Simulation summary

With r2SCAN+SOC, we obtain for the rhombohedral Zr$_3$N$_2$ (11$\bar{2}$0) surface (space group R3m) (4.8 Å thick film) a theoretical band gap of 0.00 eV. Calculations on BeSnPBi (space group Cc) with HSE yield a theoretical band gap of 0.39 eV. Calculations on Mo substituting for Pd (site 1 of 4) in Pd20Te7 (space group R-3) (1 in 20) with GGA-PBEsol yield a density of states within about 0.4 eV of the Fermi level of 0.519 states/eV per atom. Calculations on the point defect S$_{P}$ in tetragonal BaPd$_2$P$_4$ (space group I4/mmm) (sublattice concentration 1/16) with r2SCAN+D3(BJ) yield a density of states within about 0.4 eV of the Fermi level of 0.249 states/eV per atom. Calculations on tetragonal CaRuNiSi$_2$ (space group I$\bar{4}$m2) with MACE-MPA-0 (machine-learned potential) yield a bulk modulus of 108 GPa. With rev-vdW-DF2, we obtain for hexagonal LiBa$_2$AgP$_2$ (space group P$\bar{6}$m2) a theoretical smallest direct gap of 0.708 eV. Experimentally, TiS2 (P-3m1) has a band gap of 0.2 eV (approximate, degenerate semiconductor). Calculations on tetragonal TiS$_2$ (space group I4$_1$/amd) with HSE yield a theoretical widest gap near the Fermi level of 0.228 eV and a theoretical gap between filled and empty levels of 0.228 eV. Calculations on hexagonal Sc$_3$Zr$_3$FeBi$_2$ (space group P$\bar{6}$2m) with r²SCAN yield a formation energy of -0.38 eV/atom. Calculations on trigonal Ag$_3$ZnAl$_6$ (space group P$\bar{3}$m1) with PET-OMAD-S (machine-learned potential) (remark: doubtful: the cell is unstable against strain in DFT) yield an elastic constant C44 of 18.72 GPa, a Poisson's ratio (Hill average) of 0.375, a longitudinal speed of sound in a polycrystal of 4.785 km/s, a transverse speed of sound in a polycrystal of 2.143 km/s and an elastic Debye temperature of 285.4 K. As measured, Nb (Im-3m) has a shear modulus of 37.5 GPa (bcc), a Young's modulus of 103 GPa, a C11 of 247 GPa (bcc), a C12 of 138.7 GPa (single crystal, 300 K), a C44 of 28.4 GPa (bcc) and a Poisson's ratio of 0.38. With PET-OMAD-S (machine-learned potential), we obtain for Nb a shear modulus (Hill average) of 22.19 GPa, a Young's modulus (Hill average) of 63.40 GPa, an elastic constant C11 of 196.3 GPa, an elastic constant C12 of 123.0 GPa, an elastic constant C44 of 15.66 GPa and a Poisson's ratio (Hill average) of 0.428. With r²SCAN, we obtain for F substituting for O (site 2 of 2) in Ba2CaRuO6 (space group I4/m) (1 in 18) (remark: not the ground state) a density of states within about 0.4 eV of the Fermi level of 0.310 states/eV per atom, a spin polarisation near the Fermi level of 98.56 %, a net spin moment of the cell of 7 μB and a largest spin moment on one atom of 1.375 μB. With r²SCAN, we obtain for the orthorhombic TiMo$_3$ (010) surface (space group Cmmm) (11.2 Å thick film) a surface energy of 2.74 J/m2. Calculations on the rhombohedral ordered W$_{1.5}$Mo$_{1.5}$Al (10$\bar{1}$0) surface (space group R32) (4.0 Å thick film) with HISS yield a density of states within about 0.2 eV of the Fermi level of 0.422 states/eV per atom. Calculations on In5GaP6 (space group C2) with r²SCAN yield a lattice constant a of 13.03 Å, a lattice constant b of 5.828 Å and a lattice constant c of 8.248 Å. Calculations on tetragonal TaMn$_5$Al$_4$ (space group P4/mmm) with GGA-PBEsol yield a lattice constant a of 2.986 Å, a lattice constant c of 14.28 Å, a density of 7.349 g/cm³, a mean distance to the nearest neighbour of 2.536 Å and a shortest distance between two atoms of 2.524 Å. Calculations on the point defect Pt$_{Se}^{0}$ (site 1 of 2) in a sheet of ordered PtS$_{0.5}$Se$_{1.5}$ (pure-element reservoirs, 24-atom supercell) with MS2 (remark: doubtful: it includes the strain energy of another functional's geometry) yield a formation energy of 2.37 eV. With r2SCAN+rVV10+SOC, we obtain for the point defect V$_{Ta}^{0}$ in tetragonal Ca$_2$TaPt$_3$Si$_4$ (space group P$\bar{4}$m2) (pure-element reservoirs, 40-atom supercell) a formation energy of 1.67 eV. With GGA-PBEsol, we obtain for rhombohedral Co$_4$Al$_3$Si (space group R3) a density of states within about 0.4 eV of the Fermi level of 0.857 states/eV per atom and an energy of mixing from CoSi and CoAl in the P213 structure of -18.09 meV/atom. Calculations on trigonal YGa$_3$Al$_2$ (space group P$\bar{3}$m1) with MS0 (remark: doubtful: it includes the strain energy of another functional's geometry) yield a formation energy of -0.38 eV/atom. Calculations on triclinic Zn$_2$MnNbO$_6$ (space group P1) with MACE-MPA-0 (machine-learned potential) yield a shear modulus (Hill average) of 61.11 GPa, a Young's modulus (Hill average) of 158.0 GPa, a Poisson's ratio (Hill average) of 0.293, a longitudinal speed of sound in a polycrystal of 6.175 km/s, a transverse speed of sound in a polycrystal of 3.342 km/s and an elastic Debye temperature of 493.8 K. With PET-OMat-S (machine-learned potential), we obtain for tetragonal MnGaSn (space group I4/mmm) a formation energy of -0.05 eV/atom. With r2SCAN+rVV10, we obtain for the point defect Bi$_{Mo}$ (site 1 of 3) in trigonal ordered W$_{0.25}$Mo$_{0.75}$S$_{0.25}$Se$_{1.75}$ (space group P3m1) (sublattice concentration 1/12) (remark: doubtful: it includes the strain energy of another functional's geometry) a substitution energy of 5.89 eV. Calculations on the point defect V$_{Mg}^{0}$ (site 5 of 5) in tetragonal Mg$_{12}$InSn$_3$ (space group P4/mmm) (periodic cell with 32 atoms) with r2SCAN+rVV10 (remark: doubtful) yield a density of states within about 0.4 eV of the Fermi level of 0.335 states/eV per atom. With r²SCAN, we obtain for a neutral Pt vacancy (next to 2 Pd, 8 Pt and 2 Ru) in RuPt6Pd (space group P4/mmm) (32-atom cell) a density of states within about 0.4 eV of the Fermi level of 1.313 states/eV per atom.